We ran r2SCAN on tetragonal HfTiGe₂O₈ in I4̄m2, tetragonal and found that its E_hull is 110 meV atom⁻¹, its cohesive energy is 6.05 eV per atom, its calculated density is 6.25 g/cm3 and its formation energy per atom including spin-orbit coupling is -2.588 eV per atom.

When rhombohedral ZnMoF₆ in R3̄, rhombohedral is calculated with r2SCAN+U, the spontaneous magnetization is 0.22 T.

When triclinic C₁₃H₁₀BrNO₂ in P1̄, triclinic is calculated with r2SCAN+rVV10, the principal EFG component Vzz at the N site is -8.05 ×10²¹ V/m², the asymmetry parameter η of the N EFG tensor is 0.04, the modulus of the nitrogen nuclear quadrupole coupling e²Qq/h is 3.98 MHz, the frequency of the uppermost N NQR line is 3.03 MHz, the principal EFG component Vzz at the Br site is 73.8 ×10²¹ V/m² and the asymmetry parameter η of the Br EFG tensor is 0.01.

When tetragonal NaCr₂ThO₈ in I4̄m2, tetragonal is calculated with r2SCAN+U, the largest magnetic moment from the spin density integrated over an atomic sphere is 0.73 Bohr magnetons.